DFT results

At the r2SCAN level, monoclinic ZnGeSiO$_5$ in No. 4 shows an enthalpy of formation of -2.20 eV per atom.